Calculated properties

Formula, Symmetry, System, Method, Remark, E_surf [J m-2]
Mn2Fe2Co, Fmmm, "(010) surface, 7.9 Å film", r2SCAN, doubtful, 1.77
(110)-oriented Ta₃Si surface, I4̄, film 14.4 angstroms in thickness, LDA, doubtful: it includes the strain energy of another functional's geometry, 2.63
(001)-oriented TiV₃ surface, Cmcm, film 6.3 angstroms in thickness, r2SCAN+rVV10, -, 2.61
Ta5Mo2, C2/m, "(001) surface, 7.2 Å film", r2SCAN, -, 3.20
(101̄0)-oriented HfNb₂C₃ surface, P3̄m1, film 11.0 angstroms in thickness, r2SCAN+SOC, -, 3.66
(010)-oriented Tl₂HfSe₃ surface, P2₁/m, film 4.0 angstroms in thickness, HSE06, -, 0.21
rubidium metavanadate (RbVO₃), Pbcm, "(010)-oriented surface, film 5.7 angstroms in thickness", PBEsol, -, 0.22
Cu2InSn, Pmmn, "(001) surface, 21.3 Å film", PET-MAD-S 1.6 (machine-learned potential), -, 0.80
(100)-oriented Mg₃ZnO₄ surface, P4/nmm, film 7.5 angstroms in thickness, rigid-ion Morse (force field), -, 2.00
Ca2AuGa, Fm-3m, "(110) surface, 7.6 Å film", MACE-MPA-0 (machine-learned potential), -, 0.57
Cu2SiSe3, Cmc21, "(100) surface, 17.2 Å film", r2SCAN+D4, doubtful: it includes the strain energy of another functional's geometry, 0.34
(010)-oriented TiCoSi surface, P2₁/m, film 5.5 angstroms in thickness, r2SCAN, doubtful: it includes the strain energy of another functional's geometry, 2.80
(001)-oriented AgCu surface, P2₁/m, film 12.0 angstroms in thickness, EAM (force field), -, 1.12
(010)-oriented Ca₄AuSnN₂ surface, Amm2, film 8.7 angstroms in thickness, HSE06, doubtful: it includes the strain energy of another functional's geometry, 1.14
TaPd5Zn4, P4/mmm, "(110) surface, 8.0 Å film", vdW-DF2, doubtful: it includes the strain energy of another functional's geometry, 0.98
Ag3Cu2, P4mm, "(110) surface, 4.0 Å film", PBEsol, -, 1.28